DFT results

When a surface Cu atom (bonded to 9 Cu, and to C of the adsorbate; 0.1 Å above the adsorbate-free surface's top heavy atom; one of 2 alike) beside the adsorbed product of the step RuCp2 → Ru(C5H5)* + C5H5* on pristine Cu(111) (coverage 1.14 per nm²) is calculated with r2SCAN+rVV10 (remark: the product may have lower forms), the minimum Cu–Cu bond length is 2.49 Å, the length of the longest copper–copper bond is 2.63 Å and the Cu–C bond length to the adsorbate is 2.18 Å.